r²SCAN run on Pd5Co3Ti in Imm2, #44 finished: E_f = -0.21 eV per atom
GGA-PBEsol run on AlGa4BP4Sb2 in Cm, #8 finished: E_f = -0.21 eV per atom
PET-OMat-S (machine-learned potential) run on Pb2Ge2SSe3 in Cmmm finished: E_f = -0.32 eV per atom
PBEsol+D3(BJ) run on CaSbS3 in R-3, #148 (remark: doubtful: it includes the strain energy of another functional's geometry) finished: E_f = -0.91 eV per atom
LDA run on Zr2HfCu2S8 in C2/m, #12 (remark: doubtful: it includes the strain energy of another functional's geometry) finished: E_f = -1.19 eV per atom
GGA-PBEsol run on Cu2BaP2 in I4/mmm, #139 finished: E_f = -0.59 eV per atom
MACE-MPA-0 (machine-learned potential) run on OsKCsO4 in I-4, #82 finished: E_f = -1.53 eV per atom
optB88-vdW run on Ga2TiMg in P4/mmm, #123 finished: E_f = -0.32 eV per atom
HSE06 run on PbLaCsF6 in P321, #150, P3-type order, 40% pairs of dissimilar atoms finished: E_f = -3.35 eV per atom
HSE06 run on GaMgSbS in R3m, #160 finished: E_f = -0.78 eV per atom
MACE-MPA-0 (machine-learned potential) run on CoNi4La in Cmmm, #65 finished: E_f = -0.22 eV per atom [measured: CoNi4La (CaCu5 type, P6/mmm): formation enthalpy -147.3 kJ/mol, or -0.2544 eV/atom (298 K)]
MS1 run on PuSb in Fm-3m finished: E_f = -0.70 eV per atom [measured: formation enthalpy -150 kJ/mol (298 K)]
r2SCAN+D3(BJ) run on C6H10ClNPbS2 in P-1 finished: E_f = -0.26 eV per atom
PET-OMAD-S (machine-learned potential) run on AlInIr2Zr2 in P-6m2, #187 finished: E_f = -0.61 eV per atom
PET-OMat-S (machine-learned potential) run on AlV4CuTe8 in P-42m, #111 finished: E_f = -0.07 eV per atom
LDA run on GaNiPtMn in F-43m, #216 (remark: doubtful: it includes the strain energy of another functional's geometry) finished: E_f = -0.26 eV per atom
PET-OMat-S (machine-learned potential) run on Ni4Ru in Immm, #71 finished: E_f = 0.07 eV per atom
r²SCAN run on Mg2As2O7 in P-1, #2 finished: E_f = -2.09 eV per atom
GGA-PBEsol run on CuCo2Nb in I4/mmm, #139 finished: E_f = -0.09 eV per atom
PBEsol+D3 run on Rb2PbI4 in C2/m (remark: doubtful: it includes the strain energy of another functional's geometry) finished: E_f = -1.42 eV per atom
r²SCAN run on Ga3Cu2Mg2 in C2/m, #12 finished: E_f = -0.17 eV per atom
GGA-PBEsol run on CdZnIr4Mg6Si4 in Cm, #8 finished: E_f = -0.55 eV per atom
GGA-PBEsol run on Zn2GeVAs4 in I-42m, #121 (remark: not the ground state) finished: E_f = 0.00 eV per atom
LDA run on HgAgKS2 in P1, #1 (remark: doubtful: it includes the strain energy of another functional's geometry) finished: E_f = -0.54 eV per atom